Computed values

Crystal & Symmetry & System & Theory & Heat of solution of W [eV] & Heat of solution of W at saturation [eV] & Change of volume by one atom of W [Å³] \\
\hline
Sc$_3$Si$_5$ & P$\bar{6}$2m & dilute-limit W incorporation & r²SCAN & 0.63 & 1.57 & 5.2 \\
Hf3TiN4 & R-3m & dilute W solute & r²SCAN & 1.55 & 1.55 & -2.6 \\